DFT results

We ran r2SCAN on Ta on Cu's site at the intrinsic stacking fault on (111) in Cu (Fm-3m, cubic) (remark: this method missed its lab check) and found that its Δγ per 1% of sites (dilute random solution estimate) is -0.3 mJ/m².
When Mg on Ru's site at the coherent twin boundary on (111) in Ru (Fm-3m, cubic) is calculated with r2SCAN (remark: this method missed its lab check; the reference site may not be converged), the Δγ per 1% of sites (dilute random solution estimate) is 2.7 mJ/m².